[Vashishta (force field)] low quartz (SiO2), (0001) slab, 5.5 Å film: surface energy = 0.36 J/m2 [experiment: SiO2 (quartz, P3121): mean surface energy = 0.78 J/m² (powder)]
[r2SCAN+SOC] ordered W0.5Mo0.5(100) surface (C2/m, monoclinic), 13.3 Å film (remark: doubtful: it includes the strain energy of another functional's geometry): surface energy = 3.27 J/m2